DFT results

InGaZnO$_{4}$ in the amorphous phase, O atom (bonded to 2 In, 1 Ga and 1 Zn; 2.80 Å from the defect) at an O vacancy holding one H (charge +1; as H on metal; the missing O was bonded to 3 In and 1 Ga; nearest metals Ga at 1.9 Å, In at 2.2 Å, In at 2.4 Å, In at 2.6 Å and Ga at 3.6 Å) | HSE06 on r2SCAN geometries (remark: such values missed their lab check; a learned potential made the glass) | C_Q(¹⁷O) 4.72 MHz